Calculated properties

compound & space group & system & functional & remark & result \\
\hline
RhPtAl$_2$ & P4/mmm & - & r²SCAN & - & calculated bandgap 0.00 eV \\
(100) CaTi$_2$Ga$_4$ surface & I4/mmm & slab thickness = 6.8 Å & LDA & - & work function Φ 4.61 eV \\
GaAlS$_3$ & - & neutral sulfur-site vacancy (next to 3 Al and 1 Ga) in a sheet, 20 atoms/cell & HSE & - & thickness between the outermost atoms 6.331 Å; avg. 1NN radial relaxation around the defect (+ outward, − inward) -0.103 Å; largest displacement of a host atom 0.979 Å \\
(110) RhPt$_2$Al$_3$ surface & P4/mmm & slab thickness = 10.3 Å & HSE & doubtful & work function Φ 4.92 eV \\
Zn$_4$In$_4$PO$_9$ & R3m & intermediate pair & PBEsol+U & doubtful: it includes the strain energy of another functional's geometry & pair interaction energy E$_{int}$ (negative values indicate attraction) 2.292 eV \\
Ca$_2$MgRh$_4$As$_3$ & P$\bar{4}$m2 & substitutional phosphorus on the arsenic site (4-fold site), 1 out of 12 & HSE & - & density of states within about 0.4 eV of the Fermi energy 0.277 states/eV per atom \\
CsAuI$_4$O$_{12}$ & C2 & neutral iodine-site vacancy (site 2 of 2), 36 atoms/cell & LDA & - & total spin magnetic moment of the cell 1 Bohr magnetons; largest on-site spin moment 0.324 Bohr magnetons \\
Ru7Ir3 & P-6m2 & Cu substituting for Ru (site 1 of 4), 14.3% Cu & r²SCAN & - & lattice parameter a 2.708 Å; c lattice constant 21.45 Å; ⟨d⟩ from the doped site to its 12 NNs 2.678 Å; relative variation of the volume per atom -0.702 % \\